TiPtAg<sub>2</sub> (P2<sub>1</sub>/m, #11) / PBEsol / V/N 15.9 Å³ per atom
MgCuP (P4/nmm) / HSE06 / softest optical mode frequency at q = 0 (negative if unstable) 119.5 1/cm
ScBiO<sub>4</sub> (Cmmm, #65) / LMBJ / hole eff. mass (directional harmonic avg.) 2.149 m_0
Hf2ZrTiO8 (P-42m), +0.5% biaxial strain in the (001) plane / PBEsol / static dielectric constant κ 31.2
CH<sub>7</sub>N<sub>7</sub>O<sub>4</sub> (Pc, #7) / HSE06+D3(BJ) / calculated direct gap E<sub>g</sub>,dir 4.169 eV
Nb<sub>4</sub>Ag<sub>3</sub>Au<sub>5</sub> (I4mm, #107) / r2SCAN / density ρ 13.24 g cm⁻³ / mean distance to the closest neighbouring atom 2.843 Å / a-axis length 4.020 Å / c-axis length 26.06 Å / mean Nb-site bond distance (CN = 12) 2.937 Å
Mg<sub>2</sub>Ag<sub>3</sub>Cd<sub>3</sub> (P-6m2, #187) / r2SCAN / heat of formation -0.12 eV per atom
Sr<sub>3</sub>Al<sub>2</sub>Ge<sub>2</sub> (Immm, #71), -1.5% biaxial strain parallel to (100) / PBEsol / V/N 26.9 Å³ per atom
PtGa<sub>2</sub>SnO<sub>6</sub> (R3, #146) / MACE-MPA-0 (machine-learned potential) (remark: without LO-TO splitting) / highest-frequency Γ mode without LO–TO splitting 573 1/cm
TiNiPt2AlGa (Pmm2), Pmm2 order with 50% unlike pairs / HSE06 (remark: doubtful: it includes the strain energy of another functional's geometry) / heat of formation -0.77 eV per atom
SnCd<sub>6</sub>Se<sub>5</sub>Te<sub>2</sub> (R3m, #160) / PET-MAD-S 1.6 (machine-learned potential) (remark: without LO-TO splitting) / highest-frequency Γ mode without LO–TO splitting 182 1/cm
MnFeCo<sub>3</sub>Pt<sub>3</sub> (P4mm, #99) / MACE-MPA-0 (machine-learned potential) / heat of formation -0.13 eV per atom
C<sub>7</sub>H<sub>5</sub>Cl<sub>2</sub>NO<sub>2</sub> (P-1, #2) / HSE06+D3(BJ) (remark: doubtful) / hole eff. mass (directional harmonic avg.) 4.190 m_0
BaCo<sub>2</sub>Ge (P6<sub>3</sub>/mmc, #194), under an applied pressure of 3 GPa / PBEsol+SOC (remark: doubtful) / magnetic moment 0.33 μ_B/atom
Hg<sub>4</sub>SnSe<sub>2</sub>Te<sub>3</sub> (R3m, #160) / r2SCAN / D(E) averaged from about 0.2 eV below to about 0.2 eV above E<sub>F</sub> 0.267 states/eV per atom
TiSn<sub>3</sub>TeS<sub>7</sub> (Pm, #6), keeping the ZrSn<sub>3</sub>TeS<sub>7</sub> lattice / rev-vdW-DF2 / D(E) averaged from about 0.4 eV below to about 0.4 eV above E<sub>F</sub> 0.193 states/eV per atom
NbGe<sub>2</sub> (I4/mmm, #139), +1.5% biaxial strain parallel to (001) / HSE06 / V/N 16.5 Å³ per atom
Rb<sub>2</sub>UO<sub>4</sub> (I4/mmm, #139) / r2SCAN / calculated direct gap E<sub>g</sub>,dir 2.200 eV
SnHgCu₂SeS₂Te (Cm, monoclinic) / PBEsol / D(E) averaged from about 0.2 eV below to about 0.2 eV above E<sub>F</sub> 0.082 states/eV per atom / G<sub>Hill</sub> 21.26 GPa / modulus of elasticity (Hill average) 57.41 GPa / Poisson's ratio (Voigt–Reuss–Hill average) 0.350 / longitudinal sound velocity v<sub>l</sub> (polycrystalline) 3.829 km s⁻¹ / polycrystalline shear wave velocity 1.838 km s⁻¹
CeCuHf<sub>2</sub>N<sub>4</sub> (Cmcm, #63), +1.6% biaxial strain parallel to (001) / HSE06 / calculated band-gap energy 0.00 eV
TaTi<sub>3</sub>Si<sub>4</sub>C<sub>8</sub> (R3m, #160), under an applied pressure of 8 GPa / TM / D(E) averaged from about 0.4 eV below to about 0.4 eV above E<sub>F</sub> 0.172 states/eV per atom
Fe<sub>4</sub>PtPd (F-43m, #216) / EAM (force field) / V/N 12.5 Å³ per atom
Ru4IrCo (P3m1), -0.8% uniaxial strain along [11-20] / r2SCAN / D(E) averaged from about 0.2 eV below to about 0.2 eV above E<sub>F</sub> 0.851 states/eV per atom / spin polarization near the Fermi level 0.81 % / max. atomic spin moment m<sub>s</sub> 1.829 μ_B
C10H18Br2N4S2Sn (P-1), at 0.5 GPa / PET-OMat-S+D3(BJ) (machine-learned potential) (remark: without LO-TO splitting) / highest-frequency Γ mode without LO–TO splitting 3272 1/cm